Calculated properties

H at an interstitial site in amorphous In-Zn oxide (In:Zn = 2:1 at. ratio), 168-atom sample no. 7
functional: DD-PBE0 + transition-state theory with r²SCAN prefactors
remark: a learned potential made the glass; the activation energy is too high, to judge by measurements
log10 of the diffusivity's Arrhenius prefactor in cm²/s (charge +1, 100 to 400 °C): -1.6

H at an interstitial site in amorphous In-Zn oxide (In:Zn = 1:3 at. ratio), 153-atom sample no. 7
functional: DD-PBE0 + transition-state theory with r²SCAN prefactors
remark: a learned potential made the glass; the activation energy is too high, to judge by measurements
log10 of the diffusivity's Arrhenius prefactor in cm²/s (charge +1, 100 to 400 °C): -0.8

H at an interstitial site in amorphous Ga-Zn oxide (Ga:Zn = 1:1 at. ratio), 162-atom sample no. 3
functional: DD-PBE0 + transition-state theory with r²SCAN prefactors
remark: a learned potential made the glass; the activation energy is too high, to judge by measurements
log10 of the diffusivity's Arrhenius prefactor in cm²/s (charge +1, 100 to 400 °C): -0.2

interstitial H in amorphous In-Ga-Zn oxide (In:Ga:Zn = 3:1:2), 168-atom sample no. 3
functional: HISS + transition-state theory with r²SCAN prefactors
remark: a learned potential made the glass; the activation energy is too high, to judge by measurements; corrected for the glass's own relaxation
log10 of the diffusivity's Arrhenius prefactor in cm²/s (charge +1, 100 to 400 °C): -0.7

interstitial hydrogen in amorphous Ga2O3, 180-atom sample no. 6
functional: HISS + transition-state theory with r²SCAN prefactors
remark: a learned potential made the glass; the activation energy is too high, to judge by measurements
log10 of the diffusivity's Arrhenius prefactor in cm²/s (charge +1, 100 to 400 °C): -1.5

interstitial H in amorphous InGaZnO4 (cooling rate of 270 × 10¹² K/s), 168-atom sample no. 3
functional: DD-PBE0 + transition-state theory with r²SCAN prefactors
remark: a learned potential made the glass; the activation energy is too high, to judge by measurements
log10 of the diffusivity's Arrhenius prefactor in cm²/s (charge +1, 100 to 400 °C): -0.9

H_i in a-In-Ga-Zn-O (In:Ga:Zn = 1:1:4), 156-atom sample no. 5
functional: HISS + transition-state theory with r²SCAN prefactors
remark: a learned potential made the glass; the activation energy is too high, to judge by measurements
log10 of the diffusivity's Arrhenius prefactor in cm²/s (charge +1, 100 to 400 °C): -0.1

an O vacancy in amorphous In-Ga-Zn oxide (In:Ga:Zn = 4:2:3), 168-atom sample no. 2
functional: HISS + transition-state theory with r²SCAN prefactors
remark: a learned potential made the glass; not checked against measurements
log10 of the diffusivity's Arrhenius prefactor in cm²/s (charge +2, 100 to 400 °C): -0.9